Simulation summary

formula & case & functional & remark & ν̃_harm [cm-1] & harmonic wavenumber ν̃ of the deuterated analogue (D instead of H) [cm-1] \\
\hline
amorphous SiO$_{2}$ with a surface OH density of 4.1 nm⁻² & band of the O-H stretch of hydrogen-bonded OH bonded to Si (the lower in wavenumber of 2 such; one mode per cell) at the reacting site after the step (O)2Hf(NEtMe)2* + H2O → (O)2Hf(NEtMe)(OH)* + HNEtMe (earlier: Hf(NEtMe)4 binds at O-H and loses NEtMe as HNEtMe, then the grafted group loses NEtMe as HNEtMe to another O-H), 1.5 nm² cell & r2SCAN+rVV10 & such values missed their lab check in r2SCAN+rVV10; one small patch, and a learned potential made the glass; the product may have lower forms & 3327 & 2427 \\